According to GGA-PBEsol, NaCl-type LaSb (r²SCAN geometry) (remark: without dispersion, so weakly bound layers or chains may lie too far apart) has a specific Sharvin conductance, (001) plane of 0.0605 ×10¹⁵ S/m², a specific Sharvin conductance, (110) plane of 0.0630 ×10¹⁵ S/m² and a specific Sharvin conductance, (111) plane of 0.0648 ×10¹⁵ S/m². According to transition-state theory on rev-vdW-DF2 on r²SCAN+rVV10 geometries, one Ne atom in glassy Si4O5N2 (remark: not checked against measurements; a learned potential made the glass; uncertain by an order of magnitude or more; a real film may be far more permeable; in some cells the top is approximate, as no saddle converged, or the barrier is only a lower bound for its path) has a lg P at 25 °C (permeability P in mol/(m·s·Pa), dilute permeant, median over 5 cells) of -27.4, a lg P at 200 °C (permeability P in mol/(m·s·Pa), dilute permeant, median over 5 cells) of -22.3, a lg P at 400 °C (permeability P in mol/(m·s·Pa), dilute permeant, median over 5 cells) of -19.7 and a lg P at 900 °C (permeability P in mol/(m·s·Pa), dilute permeant, median over 5 cells) of -17.0. According to PBEsol ΔSCF on r²SCAN+rVV10 geometries, a surface Ru atom (bonded to O and 9 Ru, and to Cl of the adsorbate; 1.1 Å below the adsorbate-free surface's top heavy atom; one of 2 alike) beside reacted SnCl4 (split into Cl3Sn (on O and Ru) and Cl (on Ru)) on Ru(0001) surface with a 1/4 ML p(2×2) oxygen adlayer in hcp hollow sites (surface coverage 0.99 nm⁻²) (remark: its lab check passed, but had no case like this; other products may be lower) has a Ru 3d5/2 core-level binding energy relative to EF (calibrated against one experimental peak) of 280.14 eV and a Ru 3d5/2 binding energy shift relative to the substrate peak of 0.14 eV. At the RPBE//rev-vdW-DF2 level, MoO2Br2 on Si-precovered Mo(110) (10.7 Si/nm²) (1.12 nm² surface supercell) (remark: the same calculation in rev-vdW-DF2 missed its lab check on clean surfaces; an adsorbed state may be short-lived; it may split as it lands) shows an adsorption energy relative to that on the clean surface (positive = destabilized) of 2.72 eV. According to r²SCAN-D4//ωB97X-D3(BJ), the ionizing electron–TaO(NH2) collision in the gas phase that yields the TaO cation, a neutral NH2 fragment and 2 free electrons (remark: not checked against measurements) has a thermochemical threshold at 0 K of 11.89 eV. According to HISS, an O vacancy near the interface of SiO2 on Si0.75Ge0.25(001) strained to Si (2.0 Å into the amorphous SiO2 from interface 1, total charge 0, reaction: Si-Si + H2 → Si-H + H-Si) (remark: one path at one site in one model; may include a change elsewhere in the stack; not checked against measurements) has a back-reaction barrier, Eb,rev of 2.78 eV. According to DD-PBE0 on r²SCAN geometries, an added Ge atom in a-Si3N4 (charge: 0, configurational average over supercells) (remark: not checked against measurements; a learned potential made the glass; the guest binds to a flaw of the glass in some cells; a lower path may be missing) has a diffusion barrier for 10 Å of travel starting at the global-minimum site of 4.37 eV. At the r²SCAN on r²SCAN+rVV10 geometries level, intact adsorbed TiCl4 on bare a-InGaZnO4 surface (surface coverage 0.86 nm⁻²) (remark: one small patch, and a learned potential made the glass) shows a ΔE_vac relative to the adsorbate-free surface of 0.25 eV. According to CCSD(T)//ωB97X-D3(BJ), the gas-phase dissociative ionization e⁻ + SiH2(vinyl) → SiH2 + C2H3⁺ + 2 e⁻ (remark: not checked against measurements) has a thermochemical threshold at 0 K of 11.78 eV. According to PBEsol (partly with r²SCAN force constants) + T-matrix and Boltzmann transport, Li on Si's site in beta-Si3N4 (P63/m) (charge -3, no free-carrier scattering, 1e20 defects/cm³, averaged over directions) (remark: the same calculation in r2SCAN missed its lab check on dopants that give free carriers; this method makes the pure crystal's conductivity far too high) has a κ_lat at 300 K with the defects modeled as pure mass disorder of 142 W m-1 K-1. According to r²SCAN, O_i defect in amorphous In-Ga oxide, cation ratio In:Ga = 1:5 (at a site where it rests at charge 0 as a peroxide ion, with O bonded to Ga at 1.85 Å, Ga at 2.34 Å, and O bonded to Ga at 1.96 Å, In at 2.18 Å, Fermi level at the conduction band minimum, against ½O2) (remark: a learned potential made the glass; not checked against measurements, and a related check on crystals missed; one site in one model) has a charged-state formation energy (q = 0) of 0.87 eV. At the r²SCAN level, an O atom (bonded to 2 In and 2 Zn; 3.42 Å from the defect) at interstitial H (charge +1; as a hydroxyl; nearest metals Zn at 2.3 Å, In at 2.7 Å, Zn at 2.7 Å, Zn at 2.8 Å and In at 2.8 Å) in In-Zn-O in the amorphous phase (In:Zn at. ratio 1:3) (remark: not checked against measurements; a learned potential made the glass; without the cell's charged background, about 0.2 eV higher per unit of positive charge; with the core hole its sign may differ) shows an O 1s XPS binding energy shift (initial-state approximation) referenced to the mean of all O sites in the defect-free film of 0.12 eV and an initial-state ΔBE(O 1s) vs. the same atom without the defect of -0.01 eV.